Task: estimate the DD-RSH-CAM result for W on Ta's site in LiTa3O8 (C2/c) (site 8f at 0.24 0.09 0.75).
Answer: transition level above valence band (-2/-3) 5.81 eV and transition level below conduction band (-2/-3) 0.27 eV

Task: estimate the r2SCAN with HSE06 band edges result for Pr on the Sr site (Pr_Sr) in Sr3Al2P4 (C2/c) (4e site (0, 0.1, 0.25)) (remark: further charges may be stable; 4f levels left out).
Answer: transition level above valence band (+1/0) 1.66 eV and transition level below conduction band (+1/0) 0.31 eV

Q: What does hybrid DFT (HSE06) give for Cl on Se's site next to Mo on W's site in 2H-WSe2 (P63/mmc)?
A: The transition level above valence band (+1/0) is 0.98 eV and the transition level below conduction band (+1/0) is 0.47 eV.

Q: What does hybrid DFT (HSE06) give for O on the P site (O_P) in In4As3P (P-43m)?
A: The transition level above valence band (+1/0) is 0.65 eV and the transition level below conduction band (+1/0) is 0.00 eV.

Q: What does DD-RSH-CAM give for Al on the Ca site (Al_Ca) in Ca3AlP3 (Pnma) (multiplicity 4, Wyckoff letter c, fractional position 0.27, 0.25, 0.29)?
A: The transition level above valence band (+1/0) is 1.71 eV and the transition level below conduction band (+1/0) is 0.02 eV.

Task: estimate the hybrid DFT (HSE06) result for C on the N site (C_N) in layered hexagonal MgMoN2.
Answer: transition level above valence band (0/-1) 0.03 eV and transition level below conduction band (0/-1) 1.22 eV

Task: estimate the r2SCAN with HSE06 band edges result for Cl on the O site (Cl_O) in Pb2NbO2(SeO3)2Cl (P2_1) (Wyck. 2a, frac. coords. 0.33 0.51 0.76).
Answer: transition level above valence band (+1/-1) 2.64 eV and transition level below conduction band (+1/-1) 0.95 eV

Task: estimate the DD-RSH-CAM result for Li on the Sr site (Li_Sr) in SrSeO4 (strontium selenate) (P2_1/c) (remark: further charges may be stable).
Answer: transition level above valence band (+1/-1) 2.58 eV and transition level below conduction band (+1/-1) 6.07 eV

Task: estimate the hybrid DFT (HSE06) result for Sm on the Cd site (Sm_Cd) in CdZnSe2 (Cm) (Wyck. 2a, frac. coords. 0.24 0 0.73) (remark: 4f levels left out).
Answer: transition level above valence band (+1/0) 1.83 eV and transition level below conduction band (+1/0) 0.02 eV

Q: What does PBE0 give for H in an interstitial position paired with Be on the Al site (H_i–Be_Al) in AlN (aluminum nitride)?
A: The transition level above valence band (0/-2) is 4.82 eV.

Task: estimate the hybrid DFT (HSE06) result for Sb on Te's site in In2TeO6 (P321) (site 1a at 0 0 0) (remark: further charges may be stable).
Answer: transition level above valence band (0/-1) 0.75 eV and transition level below conduction band (0/-1) 2.34 eV

Task: estimate the DD-RSH-CAM result for Ge on the Te site (Ge_Te) in Ge(TeO3)2 (P2_1/c) (remark: further charges may be stable).
Answer: transition level above valence band (0/-1) 4.28 eV, transition level below conduction band (0/-1) 2.54 eV, transition level above valence band (-1/-2) 5.37 eV and transition level below conduction band (-1/-2) 1.45 eV

Task: estimate the r2SCAN with HSE06 band edges result for Zr on the La site (Zr_La) in La4Al2O9 (P2_1/c) (4e site (0.47, 0.58, 0.19)).
Answer: transition level above valence band (+1/0) 5.11 eV, transition level below conduction band (+1/0) 0.60 eV, transition level above valence band (0/-1) 5.45 eV and transition level below conduction band (0/-1) 0.26 eV

Task: estimate the DD-RSH-CAM result for a vacant O site (Va_O) in Ba4SrSn5O15 (R-3m) (9e site (0.5, 0, 0)) (remark: further charges may be stable; The perfect crystal gains by a distortion that a defect or a carrier set off in another calculation, so it is probably unstable at 0 K, and these numbers are for the undistorted form).
Answer: transition level above valence band (+2/+1) 3.41 eV, transition level below conduction band (+2/+1) 0.46 eV, transition level above valence band (+1/0) 3.52 eV and transition level below conduction band (+1/0) 0.35 eV

Task: estimate the r2SCAN with HSE06 band edges result for P on the N site (P_N) in NaLiB2N2H10 (P-1) (Wyckoff site 2i, x = 0.11, y = 0.76, z = 0.14).
Answer: transition level above valence band (+2/0) 1.55 eV and transition level below conduction band (+2/0) 4.01 eV

Q: What does r2SCAN with HSE06 band edges give for Lu vacancy in LuYO2(O2) (Cm) (remark: further charges may be stable)?
A: The transition level above valence band (-2/-3) is 2.40 eV and the transition level below conduction band (-2/-3) is 3.46 eV.

Task: estimate the PBE0 result for Si on the N site paired with Al on the Si site (Si_N–Al_Si) in beta-silicon nitride (P6_3/m).
Answer: transition level above valence band (+2/0) 2.18 eV and transition level above valence band (0/-2) 4.10 eV

Task: estimate the hybrid DFT (HSE06) result for Al on the Mg site (Al_Mg) in BaCaMgAsP (Cmc2_1) (remark: further charges may be stable).
Answer: transition level above valence band (+1/0) 1.29 eV and transition level below conduction band (+1/0) 0.02 eV

Task: estimate the r2SCAN with HSE06 band edges result for Si on the Mg site (Si_Mg) in MgSiAsP (I2_12_12_1).
Answer: transition level above valence band (+2/+1) 1.11 eV, transition level below conduction band (+2/+1) 0.78 eV, transition level above valence band (+1/0) 1.44 eV and transition level below conduction band (+1/0) 0.46 eV

Task: estimate the DD-RSH-CAM result for Si on the Ga site (Si_Ga) in chalcopyrite silver thiogallate.
Answer: transition level above valence band (+1/0) 2.80 eV and transition level below conduction band (+1/0) 0.03 eV

Q: What does DFT (r2SCAN) give for S on C's site next to interstitial C in C (Fd-3m)?
A: The transition level above valence band (+2/+1) is -0.06 eV.

Q: What does r2SCAN with HSE06 band edges give for Sm on In's site in Ba2InO3F (P4/nmm) (remark: 4f levels left out)?
A: The transition level above valence band (+1/0) is 0.20 eV and the transition level below conduction band (+1/0) is 3.42 eV.

Task: estimate the hybrid DFT (HSE06) result for N on the W site (N_W) in cation-ordered wurtzite Zn3WN4.
Answer: transition level above valence band (+3/+2) 1.19 eV, transition level below conduction band (+3/+2) 2.65 eV, transition level above valence band (+2/+1) 1.62 eV, transition level below conduction band (+2/+1) 2.22 eV, transition level above valence band (+1/-1) 1.67 eV and transition level below conduction band (+1/-1) 2.17 eV

Task: estimate the DFT (r2SCAN) result for H in an interstitial position paired with a vacant O site (H_i–Va_O) in wurtzite beryllia.
Answer: transition level above valence band (-1/-3) 7.66 eV

Q: What does r2SCAN with HSE06 band edges give for N on the O site (N_O) in Sr4Bi2O9 (P2_1/c) (4e site (0.23, 0.54, 0.47))?
A: The transition level above valence band (+3/+2) is 0.98 eV, the transition level below conduction band (+3/+2) is 1.38 eV, the transition level above valence band (+2/-1) is 2.19 eV and the transition level below conduction band (+2/-1) is 0.17 eV.

Task: estimate the r2SCAN with HSE06 band edges result for F on Te's site in SrCuTeF (P4/nmm).
Answer: transition level above valence band (+1/-1) 0.80 eV, transition level below conduction band (+1/-1) 1.75 eV, transition level above valence band (-1/-2) 2.33 eV, transition level below conduction band (-1/-2) 0.22 eV, transition level above valence band (-2/-3) 2.46 eV and transition level below conduction band (-2/-3) 0.08 eV

Q: What does hybrid DFT (HSE06) give for Si on the Al site (Si_Al) in MgInAlTe4 (I-4)?
A: The transition level above valence band (+1/0) is 1.85 eV, the transition level below conduction band (+1/0) is 0.33 eV, the transition level above valence band (0/-1) is 1.86 eV and the transition level below conduction band (0/-1) is 0.32 eV.

Task: estimate the hybrid DFT (HSE06) result for F on the O site (F_O) in La2Pd2O5 (P4_2/m) (2e site (0, 0, 0.25)) (remark: further charges may be stable).
Answer: transition level above valence band (+1/0) 2.36 eV and transition level below conduction band (+1/0) 0.51 eV

Task: estimate the r2SCAN with HSE06 band edges result for a vacant O site (Va_O) in BiSc(BO3)2 (R-3) (remark: further charges may be stable).
Answer: transition level above valence band (+2/0) 3.23 eV and transition level below conduction band (+2/0) 1.90 eV

Task: estimate the r2SCAN with HSE06 band edges result for Li on the Zn site (Li_Zn) in Zn2BeO3 (Imm2) (remark: further charges may be stable).
Answer: transition level above valence band (0/-1) 0.77 eV and transition level below conduction band (0/-1) 2.81 eV

Q: What does hybrid DFT (HSE06) give for K on the Ba site (K_Ba) in BaAg2SnSe4 (I222)?
A: The transition level above valence band (0/-1) is 0.03 eV and the transition level below conduction band (0/-1) is 0.83 eV.

Q: What does hybrid DFT (HSE06) give for Ca on Al's site next to a vacancy of Al in α-Al2O3 (R-3c) (remark: Ca_Al–v_Al(0) can rearrange into a lower defect; Ca_Al–v_Al(-1) can rearrange into a lower defect; Ca_Al–v_Al can rearrange into a lower defect)?
A: The transition level above valence band (0/-1) is 1.63 eV and the transition level below conduction band (0/-1) is 6.47 eV.